Calculated properties

[HSE06] Rb2TeO3 (No. 147): calculated least direct gap = 4.95 eV
[HSE06] Li3PaO4 (No. 139), temperature: 50: lattice thermal conductivity along c at 50 K by the Boltzmann equation in HSE06 = 3.11 W/(m K)
[HSE06] TiGe7O16 (Immm): net magnetic moment = 0.00 μB/atom
[r2SCAN] Li3Sc2 (No. 139): bulk modulus = 28 GPa
[perturbation theory (r2SCAN)] AuSbSe (No. 29): electronic permittivity, as AMSET was given it = 16.5
[r2SCAN] DyRuGa3 (No. 221): formation energy = -0.64 eV/atom
[r2SCAN+U+rVV10] Cu2CoTeO6 (No. 73): calculated least direct gap = 1.47 eV, calculated band gap with spin-orbit coupling = 1.18 eV
[r2SCAN] Mn3Fe2Si3 (Pn-3m): calculated band gap = 0.00 eV
[Boltzmann equation in r2SCAN+U] NaGaW2O8 (No. 15), temperature: 300: mean lattice thermal conductivity at 300 K by the Boltzmann equation in r2SCAN+U = 4.52 W/(m K), lattice thermal conductivity in its worst direction at 300 K by the Boltzmann equation in r2SCAN+U = 2.50 W/(m K), ratio of the best direction's lattice thermal conductivity to the worst's at 300 K by the Boltzmann equation in r2SCAN+U = 2.96, mean width of the phonons, as a share of their frequency, at 300 K by the Boltzmann equation in r2SCAN+U = 1.94 %, share of the lattice thermal conductivity that is tunnelling between modes at 300 K by the Boltzmann equation in r2SCAN+U = 10.18 %
[r2SCAN] Y4Bi3Te (No. 139): formation energy = -1.26 eV/atom
[r2SCAN] In2Te2Se (Cc): lattice thermal conductivity along a at 300 K by the Boltzmann equation in r2SCAN = 1.97 W/(m K), lattice thermal conductivity along b at 300 K by the Boltzmann equation in r2SCAN = 1.38 W/(m K), lattice thermal conductivity along c at 300 K by the Boltzmann equation in r2SCAN = 2.11 W/(m K), free path beyond which half of the heat is carried at 300 K by the Boltzmann equation in r2SCAN = 54.6 nm, mean lattice thermal conductivity with one isotope of each element at 300 K by the Boltzmann equation in r2SCAN = 1.78 W/(m K), share of the heat-carrying phonons' scattering that is by four-phonon collisions at 300 K by the Boltzmann equation in r2SCAN = 20.0 %
[PBEsol] Ti2VC3 (No. 71): logarithmic mean energy of the phonons that couple = 40.9 meV, London penetration depth without defects = 52 nm, coherence length without defects = 175 nm, spread of the superconducting gap over the Fermi surface = 59 %, product of λ and the phonons' mean square energy = 1263 meV²
[r2SCAN+rVV10] Sc4IrIn3(110) surface (No. 123): surface energy = 1.36 J/m2
[HSE06+D3] LiSnI3 (Cmc21): calculated least direct gap = 2.85 eV, density = 4.62 g/cm³, energy above competing phases = 45 meV/atom
[Boltzmann equation in r2SCAN+rVV10] CaBi2Se4 (R-3m): share of the lattice thermal conductivity that is tunnelling between modes at 300 K by the Boltzmann equation in r2SCAN = 6.01 %, ratio of the best direction's lattice thermal conductivity to the worst's at 300 K by the Boltzmann equation in r2SCAN = 3.43, lattice thermal conductivity in its worst direction at 300 K by the Boltzmann equation in r2SCAN = 0.92 W/(m K), mean width of the phonons, as a share of their frequency, at 300 K by the Boltzmann equation in r2SCAN = 2.33 %, mean lattice thermal conductivity at 300 K by the Boltzmann equation in r2SCAN = 2.40 W/(m K)
[strained cells' levels (r2SCAN, without spin-orbit coupling)] ordered CdTe0.75Se0.25 (No. 215): holes' deformation potential = 1.9 eV
[r2SCAN] GaCrTeO6 (No. 102): density = 6.14 g/cm³, energy above competing phases = 1 meV/atom, cohesive energy = 4.62 eV/atom
[r2SCAN] Ag2CdGeSe4 (No. 33): volume = 26.4 Å³/atom
[strained cells' levels (r2SCAN, without spin-orbit coupling)] CdInSbTe (R3m): electrons' deformation potential = 6.4 eV
[Boltzmann equation in r2SCAN, with Sr's mass set to 20] rock-salt SrPo, temperature: 300, mass of: Sr, mass: 20.0: share of the lattice thermal conductivity that is tunnelling between modes at 300 K by the Boltzmann equation in r2SCAN, with one element's mass changed = 0.84 %, share of the heat-carrying phonons' scattering that is by four-phonon collisions at 300 K by the Boltzmann equation in r2SCAN, with one element's mass changed = 17.5 %, free path beyond which half of the heat is carried at 300 K by the Boltzmann equation in r2SCAN, with one element's mass changed = 93.5 nm, lattice thermal conductivity along a at 300 K by the Boltzmann equation in r2SCAN, with one element's mass changed = 8.24 W/(m K), lattice thermal conductivity along b at 300 K by the Boltzmann equation in r2SCAN, with one element's mass changed = 8.24 W/(m K), lattice thermal conductivity along c at 300 K by the Boltzmann equation in r2SCAN, with one element's mass changed = 8.24 W/(m K)
[r2SCAN+rVV10] PbSe2 (I4/mcm): net magnetic moment = 0.00 μB/atom
[r2SCAN+rVV10] Ti4MoC4N (No. 166): net magnetic moment = 0.00 μB/atom
[phonons alone in r2SCAN, at 300 K] Sc2AsS (No. 166): mean free path of electrons at 300 K in r2SCAN, with any correction for spin-orbit coupling = 8.0 nm, phonon-limited resistivity at 300 K = 18.33 μΩ cm
[r2SCAN] rock-salt ScAs: phonon-limited resistivity at 300 K along the best direction in r2SCAN, with any correction for spin-orbit coupling = 18.03 μΩ cm
[r2SCAN] La2Al2Ge (No. 63) (remark: the magnetic order is undecided): net magnetic moment = 0.11 μB/atom
[r2SCAN] Y3Pt4Ge6(001) surface (No. 11): surface energy = 1.06 J/m2
[r2SCAN] LuAsO4 (No. 141): density = 6.91 g/cm³, energy above competing phases = -207 meV/atom, cohesive energy = 5.67 eV/atom
[r2SCAN, from the optical spectrum] TiNiZn3 (No. 221): plasma energy of the free electrons = 2.84 eV
[r2SCAN] ZrFe3Ge2 (No. 194): shear modulus = 59 GPa, Young's modulus = 155 GPa
[r2SCAN] Ag3Te2 (No. 12): formation energy = -0.08 eV/atom
[r2SCANh] TlBiO3 (No. 161): static dielectric constant = 27.1
[r2SCAN] Mn6Co6Ga3Ge(01-18) surface (No. 166): surface energy = 1.97 J/m2